ScIn4GaN6 [Cm], neutral antisite Sc on the In sublattice (site 3 of 4), 36-atom cell by HSE => calculated max. energy gap near EF 1.830 eV, calculated HOMO-LUMO energy gap ΔEHL 1.830 eV
LaNiGe2(110) slab [Pnma], 9.0 Å film by GGA-PBEsol => work function Φ 3.8 eV